Computed values

formula & space group & case & method & remark & result \\
\hline
KHgC2N2I & Cmcm & Ga substituting for Hg, 1 in 6 & HSE06 & - & calculated energy gap between occupied and unoccupied states 0.000 eV \\
Mn1 Mo1 Nb2 V4 & Cmmm & - & PBEsol & - & mean atomic volume 14.0 Å^3/atom \\
Ge3 Se1 Sn2 Te4 & R3m & - & PBEsol & - & mean atomic volume 27.2 Å^3/atom \\
Ga1 Ge2 Pd8 & Immm & - & r²SCAN & - & DOS near EF (about ±0.4 eV) 0.330 states/eV per atom \\
Mg1 S7 Zn6 & R3m & neutral Zn vacancy (site 4 of 6), 42-site supercell & r²SCAN+rVV10 & doubtful: the moment doesn't fit the electron count, so bands are partly filled on this k-mesh & net spin magnetic moment per cell 1.75 Bohr magnetons; maximum spin magnetic moment on a single atom 0.265 Bohr magnetons \\
Ag1 Au1 Ga2 Se4 & I-4 & substitutional Mg impurity at the Ag site, 1/5 substitution & r²SCAN+D3(BJ) & - & ΔE_sub -1.22 eV \\
Ag2 Be1 I4 & I-42m & (101) facet, slab thickness = 16.7 Å & HISS & - & calculated energy gap 4.22 eV \\
Ba2 N3 V1 & Cmcm & neutral vanadium vacancy, 36-site supercell & PBEsol & - & net spin magnetic moment per cell 5 Bohr magnetons; maximum spin magnetic moment on a single atom 0.968 Bohr magnetons \\